Computed values

crystal & space group & case & method & remark & result \\
\hline
MgO & Fm-3m & Li on Mg's site next to a vacancy of Mg, charge -1, spin 1, about C2v symmetry, nucleus: Mg with 6 O at 2.02 to 2.20 Å, 2.2 Å from the atom with the most spin, mean of 2 alike & PBEsol on HSE06 geometries & the isotropic part lacks core polarization & isotropic hyperfine constant a(²⁵Mg) 1.40 MHz; ²⁵Mg axial hyperfine parameter b (A∥ = a + 2b) -0.32 MHz \\
gaseous PMe2Ph & - & name: dimethyl(phenyl)phosphine & binary-encounter-Bethe (BEB) theory on G0W0 levels//ωB97X-D3(BJ) & this method missed its lab check & maximum total ionisation cross section by electron impact 24.6 Å² \\
α-cristobalite SiO2(101) with 4.9 single silanols per nm² & - & band of the O-H stretch of weakly hydrogen-bonded OH bonded to B (one mode per cell) at the reacting site before the step B-O-H* + HfCl4 → B-O-HfCl3* + HCl (earlier: BCl3 binds at O-H and loses Cl as HCl, then H2O replaces the grafted group's Cl with OH, releasing HCl (twice)), 1.6 nm² cell & DFT-PBEsol & - & average interatomic distance in the bonds that stretch 0.980 Å \\
alpha-Al$_{2}$O$_{3}$ & - & substitutional vanadium impurity at the Al site, spin-polarized, total moment 2 μB at charge state 0 and 3 μB at charge state -1 & HISS & such values missed their lab check & spectral width of the emission at T = 0 K (e⁻ capture, initial q = 0) 0.79 eV; emission bandwidth at 0 K for hole capture by a center of charge -1 0.79 eV \\
Ti-substituted Pca2₁ HfO$_{2}$, 12.5% of cation sites & - & biaxially strained (0%) (001) film, single Hf$_{28}$Ti$_{4}$O$_{64}$ SQS, coherent polarization reversal, O-crossing path through Pbcm (cation planes traversed) & r2SCAN+rVV10 & not checked against measurements & energy barrier to polarisation reversal, ΔE$_{b}$ 138.2 meV per formula unit; energy of the polarization-reversed state with respect to the starting state, for a fixed dopant arrangement -0.1 meV per formula unit; spontaneous polarization P$_{s}$ (half the switched charge along c) 69.8 μC/cm2 \\
product complex of the gas-phase silylation Ti(N(CH3)2)2Cl2 + Si2H6 → Ti(N(CH3)2)(SiH3)Cl2 + SiH3N(CH3)2 & - & multiplicity: singlet & PW6B95-D3(BJ)//ωB97X-D3(BJ) & not checked against measurements & ΔH(298 K) relative to separated reactants 16.9 kJ/mol \\
monoclinic ZrO$_{2}$ & P2$_{1}$/c & substitutional Mn impurity at the Zr site (MnZr), charge +2, spin 1/2, about C1 symmetry, nucleus: Zr with 7 O at 2.03 to 2.33 Å, 3.94 Å from the atom with the most spin & PBEsol on HSE06 geometries & hardly checked against measurements for such a metal; the ground state is unsure; may be spin-contaminated; the isotropic part lacks core polarization & b(⁹¹Zr) (axial hf coupling, A∥ = a + 2b) -0.86 MHz \\
MoBr$_{4}$* dissociation to MoBr$_{3}$* + Br* on B/Mo(110) with 23.2 B atoms/nm² & - & surface cell area 1.12 nm² & r2SCAN+rVV10//rev-vdW-DF2 & the same calculation in rev-vdW-DF2 missed its lab check on clean surfaces' barriers; no saddle was found on the path & energy of the highest point on the proposed path relative to the gas-phase reactant -1.08 eV \\
manganese adatom on platinum (111) & - & - & DFT-PBEsol & the same calculation in r2SCAN+rVV10 missed its lab check on metal adatoms & adatom adsorption energy, E$_{ads}$ = E(slab+atom) − E(slab) − E(atom) -4.365 eV \\
intermediate of the gas-phase ligand exchange Rh(C2H4)2(acac) + GeH4 → RhH(C2H4)2 + GeH3OC(CH3)(CHC(CH3)(O)) & - & singlet, whose only reacting bonds are the old Rh-O and the new Rh-H; acac: acetylacetonate & PW6B95-D3(BJ)//ωB97X-D3(BJ) & not checked against measurements & ΔH(298 K) relative to separated reactants 4.8 kJ/mol \\
zero-bias MIM junction of FE Hf$_{0.5}$Zr$_{0.5}$O$_{2}$(111) (Pca2_1) with Ru(0001) on both sides & - & 6 cation planes thick, ordered alloy, hcp Ru strained to fit the film, single domain, polarization counted from cubic fluorite, with Ga in place of all the outermost cations and 1/2 O removed for each outermost cation at its top interface & LDA on r2SCAN+rVV10 geometries & not checked against measurements; an interface reacted; such voltages were far off in lab checks, mostly with the wrong sign & built-in potential at zero displacement field (top minus bottom electron barrier) 0.43 V \\
bare Ru(0001) & - & surface Ru atom (bonded to 9 Ru, and to C and Hf of the adsorbate; 0.1 Å above the adsorbate-free surface's top heavy atom; one of 2 alike) beside intact adsorbed Hf(MeCp)2Me(OMe), coverage 0.63 per nm² & PBEsol ΔSCF on r2SCAN+rVV10 geometries & its lab check passed, but had no case like this; partly dissociated, with a bond stretched by over 18%; at best metastable, as a reacted form is lower & BE(Ru 3d5/2) relative to the Fermi edge with single-line experimental calibration 279.75 eV; Ru 3d5/2 core-level shift with respect to the substrate line -0.24 eV \\
4-atom palladium cluster supported on β-Si$_{3}$N$_{4}$(10$\bar{1}$0) bearing 4.5 NH$_{2}$ and 4.5 NH per square nanometre & - & minimum-energy configuration found, non-reacted with the surface & DFT-PBEsol & the same calculation in r2SCAN+rVV10 missed its lab check; may include a change of the surface itself & average adatom–adatom binding energy per atom of the cluster, isolated-adatom reference (positive = attractive) 0.59 eV; energy cost of splitting off one atom as an isolated adatom 1.27 eV \\
pristine ($\bar{1}$11) facet of m-HfO$_{2}$ & - & F atom (in F3S; bonded to S) of reacted SF4 (split into F3S (on Hf and O) and F (on Hf)), surface coverage 0.76 nm⁻² & r2SCAN+rVV10 & other products may be lower & bonded F–S distance 1.56 Å; height relative to the topmost heavy atom of the surface before adsorption 2.2 Å \\
(NH$_{2}$ + H)/Si(100)-(2×1) with one pair on every dimer and all pairs oriented alike along the row & - & band of the rock of NH2 bonded to Si (4 modes per cell), cell area 1.2 nm² & rev-vdW-DF2 & not checked against measurements & IR intensity per cell from the dynamic dipole normal to the surface 0.1 km/mol \\
gas-phase dissociative ionization e⁻ + SnEt2Cl → SnEt2 + Cl⁺ + 2 e⁻ & - & - & CCSD(T)//ωB97X-D3(BJ) & not checked against measurements & thermochemical threshold E$_{th}$(0 K) 15.92 eV \\
gaseous RuO2Br & - & name: bromodioxoruthenium & binary-encounter-Bethe (BEB) theory on G0W0 levels//ωB97X-D3(BJ) & not checked against measurements & ⟨σ$_{ion}$ v⟩ for Maxwellian electrons at kT_e = 2 eV 2.3e-16 m³/s; ⟨σ$_{ion}$ v⟩ for Maxwellian electrons at kT_e = 3 eV 2.1e-15 m³/s; ⟨σ$_{ion}$ v⟩ for Maxwellian electrons at kT_e = 5 eV 1.5e-14 m³/s; ⟨σ$_{ion}$ v⟩ for Maxwellian electrons at kT_e = 10 eV 7.8e-14 m³/s \\
a-Ga-Zn-O (cation ratio Ga:Zn = 1:5) & - & O atom (neighbours Zn at 1.91 Å (which has 4 O), Zn at 1.97 Å (4 O), Zn at 1.99 Å (4 O), Zn at 2.05 Å (5 O)), pristine structure from quench run 1, 1 eV line broadening, absolute energy scale set by the measured peak of ZnO & LAK with a full core hole on r2SCAN geometries & such values missed their lab check; a learned potential made the glass & oxygen K-edge photoabsorption onset (defined by σ reaching 0.25 Mb) 531.90 eV; O K-edge XAS intensity-weighted average energy (IWAE, 528–548 eV) 538.57 eV; X-ray absorption peak energy E$_{p}$ (O K edge, 1st of 2 peaks) 534.6 eV; energy of the 2nd of 2 peaks in the O K-edge XANES 537.3 eV \\
bare Ir(111) & - & band of the antisymmetric C-H stretch of CH3 bonded to C (one mode per cell) at the reacting site after the step Pt(MeCp)Me3 → Pt(MeCp)Me2* + Me*, 1.0 nm² cell & rev-vdW-DF2 & not checked against measurements; other bonds also changed, which the equation doesn't show; the product may have lower forms & IR intensity per cell from the dynamic dipole normal to the surface 8.2 km/mol \\
single Pd_Si defect in the first atomic layer of Co/Si-terminated CoSi(100) & - & - & RPBE on rescaled rev-vdW-DF2 geometries & the same calculation in rev-vdW-DF2 missed its lab check on pure metals; the clean slab may be magnetic & formation energy of substitutional Pd on the Si site (referenced to the elemental solids) 1.31 eV \\
rutile SnO$_{2}$ & P4$_{2}$/mnm & substitutional Cr impurity at the Sn site (CrSn), charge +1, spin 1/2, about D2h symmetry, nucleus: Sn with 6 O at 2.06 to 2.09 Å, 5.87 Å from the atom with the most spin, mean of 4 alike & PBEsol on HSE06 geometries & the ground state is unsure; the isotropic part lacks core polarization & isotropic ¹¹⁹Sn hyperfine coupling constant A$_{iso}$ -31.7 MHz; ¹¹⁹Sn dipolar hyperfine coupling T (A∥ = a$_{iso}$ + 2T) -0.60 MHz \\
HfSi$_{2}$ & Cmcm & free-standing [001] nanowire (d = 0.58 nm), 6-atom Hf$_{2}$Si$_{4}$ repeat unit, axial transport at 300 K & PBEsol + non-self-consistent spin-orbit coupling on rescaled r2SCAN geometries & not checked against measurements & G$_{ball}$ (ΔE$_{F}$ = -0.2 eV) 3.65 G₀; G$_{ball}$ (ΔE$_{F}$ = -0.1 eV) 4.36 G₀; G$_{ball}$ (ΔE$_{F}$ = +0.1 eV) 3.92 G₀; G$_{ball}$ (ΔE$_{F}$ = +0.2 eV) 5.21 G₀ \\
gas-phase protolysis Ti(N(CH3)2)4 + (CH3)3CNH2 → Ti((CH3)3CNH)(N(CH3)2)3 + HN(CH3)2 & - & - & ωB97X-D3(BJ) & - & activation entropy ΔS‡ at 298 K and 1 bar for the singlet pathway from isolated reactants -208.2 J/(mol K); ZPE contribution to ΔH‡ relative to the separated reactants on the singlet surface -2.0 kJ/mol \\
*CH$_{3}$N(CH$_{2}$)CH$_{3}$ → *CH$_{3}$N(CH$_{2}$)CH$_{2}$ + *H on Ni$_{2}$Al$_{3}$(10$\bar{1}$1) (Al-terminated) & - & - & rev-vdW-DF2 & not checked against measurements & ΔE$_{rxn}$ (species adsorbed separately) -0.43 eV \\
SiHI$_{2}$ adsorbed on a silicon-terminated C54 TiSi$_{2}$(111) surface already carrying 3.7 N(CH$_{3}$)$_{2}$ per square nanometer & - & surface cell area 1.36 nm² & r2SCAN+rVV10//rev-vdW-DF2 & the same calculation in rev-vdW-DF2 missed its lab check on clean surfaces; the layer rearranges into a higher form than its reference, and a lower one may exist & reaction energy to form it from the gases HI, SiH$_{4}$ and H$_{2}$ -1.85 eV; change in adsorption energy relative to the clean surface (positive = weaker binding) 0.60 eV \\
AlN(0001) with 3/4 ML of F (1 ML = one per top-layer Al atom) & - & surface Al atom (bonded to F and 3 N; 1.7 Å below the adsorbate-free surface's top heavy atom) beside intact adsorbed NH3, surface coverage 1.00 nm⁻² & r2SCAN on r2SCAN+rVV10 geometries & the slab has an unscreened polarization field; a bond of the surface opens & Bader atomic charge q(Al) in the electronic ground state 2.43 e; Bader charge on Al in the core-hole state, including the charge of the hole 2.77 e \\
gas-phase dissociative ionization e⁻ + SbMe2(OSiMe3) → SbMe(OSiMe3) + CH3⁺ + 2 e⁻ & - & - & r2SCAN-D4//ωB97X-D3(BJ) & not checked against measurements & thermochemical threshold E$_{th}$(0 K) 12.47 eV \\
phosphorus-doped γ-InSe, R3m, with P substituting for 3.12% of the Se atoms (5.3×10²⁰ /cm³) & - & bulk layered host, neutral dopants in periodic supercell geometry at the site neighboring 3 In (bottom half of the layer in z), lattice held at undoped r2SCAN+rVV10 values, site sym. 3m, w/o SOC & TASK on r2SCAN+rVV10 geometries & not checked against measurements; another form is close in energy, and other methods may prefer it & energy shift of the top of the valence band on doping, with the cores of the host atoms lined up 0.139 eV; VBM spectral weight 90 %; percentage contribution of phosphorus to the valence band maximum (VBM) 9.1 %; energy shift of the bottom of the conduction band on doping, with the cores of the host atoms lined up 0.054 eV; retained spectral weight at the conduction band minimum (CBM) 99 %; P contribution to the conduction band minimum 1.2 % \\
single germanium atom substituted into the titanium lattice 2.2 Å beneath the (0001) face & - & - & rev-vdW-DF2 & this method missed its lab check on pure metals; magnetic, but relaxed without spin & formation energy of substitutional Ge on the Ti site (referenced to the elemental solids) -1.34 eV; segregation energy E$_{seg}$ with respect to the same type of site at a depth of 4.5 Å (negative if this site is favoured) 0.29 eV \\
InAlP$_{2}$ (P-4m2) with 3.12% of the P sites occupied by C (6.8×10²⁰ cm⁻³) & - & periodically doped ordered alloy, neutral impurities, r2SCAN cell parameters from before doping, excluding SOC & TASK on r2SCAN geometries & not checked against measurements & distance of the Fermi level below the top of the valence band when as many holes are added to the undoped host's rigid bands 0.220 eV; rigid-band density of states at the Fermi level of the undoped host at the same hole concentration 6.5e+21 per eV per cm³ \\
m-ZrO$_{2}$($\bar{1}$11), clean surface & - & reaction Zr* + 4 iPrOH(g) → Zr vacancy holding 4 H + Zr(OiPr)4(g) at a top Zr atom (originally bonded to 6 O), 1.33 nm² surface cell & RPBE//r2SCAN+rVV10 & r2SCAN+rVV10 missed its lab check on which materials etch; the last uptake includes an O atom's return to its site & ΔE$_{rxn}$ per atom removed (overall reaction) -0.56 eV \\
(001)-oriented polar orthorhombic Hf$_{0.5}$Zr$_{0.5}$O$_{2}$ (space group Pca2_1) between short-circuited titanium-terminated TiN(111) electrodes & - & 8 cation planes thick, ordered alloy, rock-salt TiN strained to fit the film, single domain, polarization counted from cubic fluorite, with Al in place of all the outermost cations and 1/2 O removed for each outermost cation at its top interface, polarized away from the top interface & HSE06 band edges on the r2SCAN+rVV10 line-up & this method missed its lab check; the film became distorted at an interface & Φ$_{n}$ (P pointing away from the interface) 1.94 eV; Φ$_{n}$ (P pointing toward the interface) 0.80 eV; E$_{F}$ − E$_{V}$ at the interface that the polarisation points away from 3.80 eV; depth of the valence-band maximum below the electrode Fermi level (P toward the interface) 4.95 eV \\